BiSc3S6 (P21/m) by HSE06 + spin-orbit coupling -> intrinsic conductivity per unit relaxation time (σ/τ) at T = 900 K 2.6e-05 ×10¹⁸ per Ω m s
wurtzite GeSi by HSE06 + spin-orbit coupling -> a-axis electrical conductivity per relaxation time σ/τ of the undoped material at 600 K 0.0016 ×10¹⁸ per Ω m s, a-axis electrical conductivity per relaxation time σ/τ of the undoped material at 900 K 0.062 ×10¹⁸ per Ω m s, relaxation-time-normalized electrical conductivity of the undoped crystal parallel to the c axis at 600 K 0.00089 ×10¹⁸ per Ω m s, relaxation-time-normalized electrical conductivity of the undoped crystal parallel to the c axis at 900 K 0.035 ×10¹⁸ per Ω m s
LaAs2P (Pm) by r2SCAN + spin-orbit coupling (remark: The undoped crystal's own electrons and holes change the coefficient by 10 μV/K or more up to 10¹⁹ per cm³ at 300 K, up to 10²⁰ at 600 K and up to 10²¹ at 900 K, and the second set's often at heavier doping and lower temperature too. Those values, of which some even have their sign reversed, hang on the overlap, and on giving electrons and holes the same relaxation time. r2SCAN can close a real gap. HSE06 gives these bands no gap) -> smallest principal value of intrinsic σ/τ at room temperature 0.46 ×10¹⁸ per Ω m s, smallest principal value of intrinsic σ/τ at 600 K 1.4 ×10¹⁸ per Ω m s, smallest principal value of intrinsic σ/τ at 900 K 3.0 ×10¹⁸ per Ω m s
BaCaMgAs2 (Cmc21) by HSE06 + spin-orbit coupling -> a-axis electrical conductivity per relaxation time σ/τ of the undoped material at 600 K 5.1e-05 ×10¹⁸ per Ω m s, a-axis electrical conductivity per relaxation time σ/τ of the undoped material at 900 K 0.0046 ×10¹⁸ per Ω m s, intrinsic b-axis conductivity normalised by the relaxation time τ at 600 K 1.4e-05 ×10¹⁸ per Ω m s, intrinsic b-axis conductivity normalised by the relaxation time τ at 900 K 0.0011 ×10¹⁸ per Ω m s, relaxation-time-normalized electrical conductivity of the undoped crystal parallel to the c axis at 600 K 4.2e-05 ×10¹⁸ per Ω m s, relaxation-time-normalized electrical conductivity of the undoped crystal parallel to the c axis at 900 K 0.0035 ×10¹⁸ per Ω m s